Computed values

| compound | symmetry | method | m*_DOS (electrons) [m0] | effective density of states for electrons at T = 300 K [cm^-3] | CB1–CB2 separation [eV] | effective mass of a hole (m*_h) [m0] | density of states effective mass of holes [m0] | effective density of states in the valence band at 300 K [cm^-3] |
|---|---|---|---|---|---|---|---|---|
| Sr3AcSb2N | Immm | r²SCAN+rVV10 | 0.35 | 5.3e+18 | 0.52 | 0.54 | 1.8 | 6.2e+19 |
| PdP4F12 | I-43m | r²SCAN+rVV10 | 13 | 1.1e+21 | 0.01 | 4.9 | 15 | 1.5e+21 |
| Li2MgZnAs2 | P-4m2 | DFT (r2SCAN) | 0.48 | 8.2e+18 | 0.00 | 0.48 | 1.6 | 5.2e+19 |
| C14H18ClNO3 | P-1 | r²SCAN+rVV10 | 9.2 | 7e+20 | 0.01 | 19 | 9.4 | 7.2e+20 |
| C30H24N4O2 | P1 | r²SCAN+rVV10 | 7.3 | 4.9e+20 | 0.47 | 14 | 9.0 | 6.8e+20 |
| NaLi2YSb2 | P-3m1 | DFT (r2SCAN) | 1.4 | 4.2e+19 | 1.66 | 0.23 | 0.35 | 5.1e+18 |
| C10H10N4O | Cc | r²SCAN+rVV10 | 15 | 1.5e+21 | 0.00 | 4.4 | 9.0 | 6.8e+20 |
| Rb2Ag2ThTe4 | C2/m | r²SCAN+rVV10 | 0.77 | 1.7e+19 | 0.95 | 0.66 | 1.4 | 4.1e+19 |